First-principles data

DFT (PBEsol) predicts that substitutional Pd on the Ag site in tetragonal silver thiogallate (x_Pd = 25%) has a net spin moment of the cell of 0.974 μB and a largest spin moment on one atom of 0.436 μB.

r2SCAN meta-GGA gives neutral Ir on the Al site (4-fold site) in IrAl₆Si₂ (iridium aluminum silicide) [P31m] (27-atom cell, chemical potentials of the pure elements) a formation energy of -0.70 eV.

PET-OMat-S (machine-learned potential) predicts that substitutional Co on the Pd site (next to 8 Pd and 4 Sc) in ScHfPd₆ intermetallic [P4/mmm] (sublattice concentration 1/24) has a substitution energy of 1.42 eV.

TASK gives a neutral Li interstitial defect in Cs₂ZrBr₅I [I4mm] (periodic cell with 36 atoms) a net spin moment of the cell of 1 μB and a largest spin moment on one atom of 0.346 μB.

r2SCAN+rVV10 predicts that a neutral Ag vacancy (9-fold site) in Mg6YAg4 [P-6m2] (33-atom cell) has a density of states within about 0.4 eV of the Fermi level of 0.404 states/eV per atom.

TM predicts that a neutral Mg-on-Pd antisite (site 3 of 4) in Ca3MgPd8 [Cm] (36-atom cell, from the pure elements) (remark: doubtful: it includes the strain energy of another functional's geometry) has a formation energy of -0.16 eV.

DFT (PBEsol) gives the (100) surface of Cs2CuMnCl6 [I4/mmm] (3.6 Å film) a net magnetic moment of 0.40 μB per atom.

r2SCAN meta-GGA gives substitutional Sn on the Sb site (8-fold site) in CaZn₂Sb₂ (calcium zinc antimonide) [Amm2] (sublattice concentration 1/12) a lattice constant a of 4.338 Å, a lattice constant b of 4.270 Å, a lattice constant c of 13.94 Å, a mean distance from the doped site to its 8 nearest neighbours of 2.991 Å and a change in volume per atom of -0.175 %.